We ran PBEsol on Ag2SiS3 [Cc] and found that its electron effective mass is 0.19 m_e. When Ta4Cu3 [P6/mmm] is calculated with OFR2, the volume is 15.0 Å³/atom.